Computed values

Pa₄Tc₇Ge₆ in Im3̄m
functional: DFT (PBEsol)
bulk modulus: 196 GPa

AlIr2O6 in C2/m
functional: r2SCAN meta-GGA
bulk modulus: 266 GPa

LaCeLuPN5 in Fmmm
functional: r2SCAN meta-GGA
energy of formation: -1.59 eV/atom

Hf₆MnOs₅ (112) in Immm, spin-paired calculation
functional: r2SCAN meta-GGA
surface energy: 2.99 J/m2